Ca<sub>2</sub>Cu<sub>6</sub>P<sub>5</sub> (space group I4/mmm, tetragonal), r2SCAN lattice parameters and atomic positions; PBEsol + Boltzmann transport with a constant mean free path (remark: not checked against measurements); transverse orbital magnetoresistance Δρ/ρ (averaged over three axes, with field times mean free path at 100 T nm): 3.6 %; transverse orbital magnetoresistance Δρ/ρ (averaged over three axes, with field times mean free path at 1000 T nm): 80 %; longitudinal orbital magnetoresistance Δρ/ρ (averaged over three axes, with field times mean free path at 100 T nm): 0.87 %; longitudinal orbital magnetoresistance Δρ/ρ (averaged over three axes, with field times mean free path at 1000 T nm): 17 %
atomically adsorbed bromine on the Si termination of tetragonal MoSi<sub>2</sub>(112) after preadsorption of 7.3 Si atoms per nm², simulation cell of 1.24 nm² in the surface plane; RPBE//rev-vdW-DF2 (remark: the same calculation in rev-vdW-DF2 missed its lab check on clean surfaces; the surface itself rearranges; the layer rearranges into a lower form than its reference; the search may have missed a lower arrangement of the layer); adsorption energy (negative if bound): -2.66 eV; change in adsorption energy from the clean surface (positive if weaker): 0.24 eV
Cu (space group Fm-3m, cubic), Cu-site S at the energy barrier top for 1/2[1-10] shear on (110); r2SCAN meta-GGA (remark: not checked against measurements); segregation energy (on the site nearest the fault plane, negative if bound): -0.808 eV
gas-phase dissociation SiMe2(SiMe3) → SiMe2 + SiMe3; ωB97M-V//ωB97X-D3(BJ) (remark: not checked against measurements); bond dissociation energy at 0 K: 2.26 eV
Ir(PF3)3 adsorbed on Si-terminated IrSi(011) (axes b < a < c); optB88-vdW//rev-vdW-DF2 (remark: the same calculation in rev-vdW-DF2 missed its lab check); formation energy (against Ir(s), HF(g), PH3(g) and H2(g)): -8.18 eV
the reaction HCl* → Cl* + H* on Mo(110) precovered with 8.9 Cl per nm², 1.12 nm² cell; rev-vdW-DF2 (remark: the barrier may be too high, as the path starts above the reactants' lowest state; the layer rearranges into a higher form than its reference, and a lower one may exist); Cl-H distance in the transition state (breaking bond): 1.72 Å; magnitude of the transition state's imaginary frequency (rigid slab): 770 cm-1; net Bader charge on the adsorbate in the transition state: -0.59 e; zero-point correction to the forward barrier: -0.11 eV
B3 AlAs, hydrogen replacing arsenic (H<sub>As</sub>), 1×10²⁰ cm⁻³ neutral defects, hydrogen relaxed off-site into a vacancy–interstitial-like configuration; r2SCAN + T-matrix and Boltzmann transport (remark: this method missed its lab check); lattice thermal conductivity at 300 K (free paths limited by boundaries to 20 nm): 6.18 W/(m K); lattice thermal conductivity at 300 K (free paths limited by boundaries to 100 nm): 11.2 W/(m K); lattice thermal conductivity at 300 K (free paths limited by boundaries to 1000 nm): 17.7 W/(m K)
pristine C54 TiSi<sub>2</sub>(001), surface Ti atom (bonded to 8 Si, and to Br of the adsorbate; 0.1 Å above the adsorbate-free surface's top heavy atom) beside reacted HBr (split into Br (on Ti) and H (on Si and Ti)), adsorbate coverage of 0.64 per nm²; r2SCAN+rVV10 (remark: the thin slab distorts; the surface is metastable, as it has a lower form; other products may be lower); shortest bond length Ti-Si: 2.62 Å; longest bond length Ti-Si: 2.99 Å; bond length Ti-Br (to the adsorbate): 2.43 Å
W in place of Zr at the 180° domain wall on (010) in polar orthorhombic (Pca21) ZrO2, with the tetragonal pattern reversed and the polar layers in register, which is locally Pbca, charge +2, defect at (0, 0, 0) of the non-polar parent's cell, one defect per 54 Å² of wall; r2SCAN on r2SCAN+rVV10 geometries (remark: not checked against measurements; uncorrected for its images' field, which can attract the wall); binding energy to the wall (positive if they attract): -0.011 eV; size of its energy difference between the two domains: 0.001 eV
free-standing Hf<sub>0.5</sub>Zr<sub>0.5</sub>O<sub>2</sub> slab (parent phase: monoclinic P21/c, orientation: (111), cation layers: 5), Hf and Zr ordered in alternating planes, 4 × (O → 2 F) per face per 49 Å² surface cell; r2SCAN+rVV10 (remark: not checked against measurements); surface energy (mean of both faces, relative to the crystal and free HF and H2O at 0 K): -0.78 J/m2; energy relative to the bulk monoclinic (P21/c) phase and free HF and H2O at 0 K: -238.8 meV per cation; energy change from the bare film (per O replaced by 2 F, taking up HF and giving off H2O, negative if favorable): -1.853 eV; magnitude of the difference between its faces' vacuum levels: 0.20 eV; change in ionisation energy from the bare film (from the bulk band edge, mean of both faces): 2.49 eV
gaseous Co(OAc)2⁺, triplet, cation of: bis(acetato)cobalt; PBE0-D3(BJ)//ωB97X-D3(BJ); electronic energy of the quintet relative to the triplet: 0.51 eV
the reaction SiCl2F* → SiClF* + Cl* on Si-terminated CoSi2(111); RPBE//rev-vdW-DF2; activation barrier from the adsorbed reactant: 0.38 eV
aqueous cleavage of the Si-Br bond of Si(SiH3)3-Br (a cluster model of silicon after a halogen's etch) by water (helped by F⁻), plus 3 explicit H2O, etchant conc. 1 M, proceeding associatively; ωB97M-V/SMD//B3LYP-D4 (remark: this method missed its lab check; no saddle was found, so a constrained structure stands in for it); electronic energy of the first transition state relative to the separated reactants (Si-O forms): -29.8 kJ/mol
cobalt at the coincidence-lattice interface between Ru(0001) and the Si-terminated (111) face of cubic 3C-SiC, Γ = 1/0.76 atoms/nm², 4:3 interface supercell, twisted by 30°, SiC lattice strained 1.4% and 1.4%; r2SCAN meta-GGA (remark: not checked against measurements; an idealized interface, with no sites tried inside the SiC); segregation energy from a substitutional site in bulk Ru (negative if bound) (most stable site): -0.36 eV
otherwise H-terminated Si(110), band of the Si-H stretch of SiH bonded to three Si (2 modes per cell) at the reacting site after the step SbH3(g) → SbH2* + H* (at two bonded surface atoms (bare Si and bare Si)), lateral cell size 1.3 nm²; rev-vdW-DF2 (remark: not checked against measurements; the product may have lower forms); infrared intensity (per cell, field normal to the surface): 15 km/mol
aqueous Si–N hydrolysis of the Si(OH)<sub>3</sub>-NH<sub>2</sub> cluster model of SiN_x with water as the attacking species, associative pathway in pure water, 6 extra explicit H2O; ωB97M-V/C-PCM//B3LYP-D4 (remark: this method missed its lab check; in ωB97M-V/SMD it lies below a neighboring minimum, so is no barrier from that side); Gibbs energy of the second transition state relative to the separated reactants (H transfer, 25 °C): 47.9 kJ/mol; Gibbs energy of the third transition state relative to the separated reactants (2 H transfers, 25 °C): 48.2 kJ/mol
amorphous SiO<sub>2</sub> surface bearing 4.1 OH groups per nm², reaction [C2H3O2]* + MoOCl4 → Cl* + [C2H3O2]MoOCl3 at a full inhibitor layer of acetic acid (bound by AcOH + OH* → C2H3O2* + H2O; 3.4 per nm²), less one molecule per cell,, lateral cell area: 1.45 nm²; rev-vdW-DF2//r2SCAN+rVV10 (remark: not checked against measurements; one patch of a glass that a learned potential made; the slab has a lower form); reaction energy (from the separated reactants to the adsorbed products): -0.59 eV; reaction energy (from the separated reactants to the separated products): 0.13 eV
pristine Mo(110) against a methylated amorphous SiO<sub>2</sub> model of SiOCH bearing 2.8 Si-CH<sub>3</sub> and 1.4 OH groups per nm², initial uptake of bis(ethylcyclopentadienyl)ruthenium after the inhibitor butanal (100 Pa; a full layer wherever it stays), precursor partial pressure 10 Pa; transition-state theory on optB88-vdW//r2SCAN+rVV10 (no better than guessing on published processes) (remark: r2SCAN+rVV10 missed its lab check on sticking probabilities; first steps on ideal surfaces, not a film's selectivity; one patch of a glass that a learned potential made; the slab may have a lower form; this approach missed its lab check on selectivity; uptake on Mo(110) may be too high; uptake on SiOCH may be too high); log10 of the uptake rate on Mo(110) over that on SiOCH (250 °C): -11.9; log10 of the uptake rate on Mo(110) over that on SiOCH (350 °C): -10.8
Na atom dissolved interstitially in amorphous TaN, seeded in the largest open-volume sites and relaxed, site-averaged; RPBE on r2SCAN geometries (remark: the same calculation in r2SCAN missed its lab check; a learned potential made the glass; single hops understate the barrier to diffusion); barrier of the easiest single hop: 1.92 eV; solution energy at the easiest hop's saddle (against bulk Na): 2.81 eV
gaseous iPr-fmd, name: the neutral radical of the N,N'-diisopropylformamidinato ligand; ωB97M-V//ωB97X-D3(BJ); adiabatic electron affinity: 1.97 eV
electron-induced fragmentation of a free Rh(O<sub>2</sub>CH)<sub>2</sub> molecule into Rh(O<sub>2</sub>CH) + O<sub>2</sub>CH⁺ + 2e⁻ with the ion in a rearranged structure; r2SCAN-D4//ωB97X-D3(BJ) (remark: not checked against measurements); thermochemical threshold energy at 0 K: 11.76 eV
an N dangling bond (backed by two Si) near the interface of nitrided SiO2 on Si(001), 2.0 Å into the amorphous SiO2 from interface 2; HISS (remark: one site in one model; the same calculation in HSE06 missed its lab check); transition level above valence band of Si (0/-1): 0.05 eV
monoclinic HfO2 (space group P21/c), Ti on Hf's site next to interstitial H, charge +1, C1 symmetry, local vibrational mode: the 2nd highest of 2, a bend or wag of H across its bond to O; PBEsol at r2SCAN's lattice; harmonic wavenumber: 931 cm-1
amorphous InGaZnO4 of low density (5.53 g/cm³), O atom (bonded to 1 In and 3 Zn; 3.54 Å from the defect) at an O vacancy (charge +2; the missing O was bonded to 1 Ga and 2 Zn; nearest metals Zn at 2.2 Å, Ga at 2.3 Å, Zn at 2.5 Å, Zn at 3.1 Å and Ga at 3.7 Å); LAK on r2SCAN geometries (remark: such values missed their lab check; a learned potential made the glass); quadrupole coupling C_Q of ¹⁷O: 2.55 MHz